ordered Hf0.5Ti0.5B2 in P6/mmm, no. 191 by mBEEF => electronic DOS in a window of about ±0.2 eV centered on the Fermi energy 0.130 states/eV per atom
Pt in R-3m, no. 166 by AM05 => electronic DOS in a window of about ±0.2 eV centered on the Fermi energy 1.858 states/eV per atom, average vF 3.510 10⁵ m/s
Pt3Ir in I4/mmm, no. 139 by HSE06 => electronic DOS in a window of about ±0.2 eV centered on the Fermi energy 0.909 states/eV per atom, average vF 4.462 10⁵ m/s
Mn2CoZn in P4mm, at 10 GPa by HSE12s => electronic DOS in a window of about ±0.2 eV centered on the Fermi energy 0.205 states/eV per atom, spin polarisation of the electronic states near the Fermi level 3.44 %, largest local spin magnetic moment μ_spin 4.528 μ_B
In2Al2GaN4As in Imm2 by PBEsol => electronic DOS in a window of about ±0.2 eV centered on the Fermi energy 0.054 states/eV per atom, shear modulus (VRH average) 62.52 GPa, Hill-averaged Young's modulus 162.1 GPa, ν_VRH 0.296, empirically estimated Vickers hardness 9.440 GPa, polycrystalline longitudinal sound velocity 6.176 km s⁻¹
TiZr2VN4 in Cmmm, no. 65, in the HfZr2TiN4 lattice by LDA => electronic DOS in a window of about ±0.2 eV centered on the Fermi energy 0.499 states/eV per atom, spin polarisation of the electronic states near the Fermi level -4.71 %, largest local spin magnetic moment μ_spin 1.064 μ_B
W2SiP in P4mm, no. 99 by HSEsol => electronic DOS in a window of about ±0.2 eV centered on the Fermi energy 0.232 states/eV per atom, average vF 7.250 10⁵ m/s, shear modulus (VRH average) 200.6 GPa, Hill-averaged Young's modulus 483.6 GPa, C11 481.8 GPa, C12 188.8 GPa
V3Ti in Fm-3m, no. 225 by OFR2 => electronic DOS in a window of about ±0.2 eV centered on the Fermi energy 1.908 states/eV per atom, average vF 3.255 10⁵ m/s